HfZrO$_4$ (Pc, No. 7), Zr-site vacancy ($\mathrm{V_{Zr}}$), polar orthorhombic phase, Hf and Zr in alternate (001) planes, charge -3, spin 1/2, about C1 symmetry, nucleus: Zr with 7 O at 2.01 to 2.28 Å, 2.13 Å from the atom with the most spin by hybrid DFT (HSE06) (remark: this charge is never the stable one; the isotropic part is numerically unsure by about 3 MHz; the isotropic part lacks core polarization) -> ⁹¹Zr principal hyperfine coupling constant of smallest magnitude 8.90 MHz, zirconium-91 principal hyperfine coupling (intermediate in magnitude) 12.4 MHz, largest-magnitude principal value of the ⁹¹Zr hyperfine tensor 12.8 MHz
monoclinic ZrO2 (P21/c), As on O's site, charge +2, spin 1/2, on the O site with 3 Zr at a mean 2.09 Å, about C1 symmetry, nucleus: Zr with 6 O at 2.03 to 2.34 Å and 1 As at 2.86 Å, 2.86 Å from the atom with the most spin by hybrid DFT (HSE06) (remark: this charge is never the stable one; the isotropic part is numerically unsure by about 3 MHz; the isotropic part lacks core polarization) -> ⁹¹Zr principal hyperfine coupling constant of smallest magnitude -28.6 MHz, zirconium-91 principal hyperfine coupling (intermediate in magnitude) -30.6 MHz, largest-magnitude principal value of the ⁹¹Zr hyperfine tensor -59.8 MHz